When LaCoPtSi2 (No. 129) is calculated with BLYP, the net magnetic moment μ is 0.10 Bohr magnetons per atom.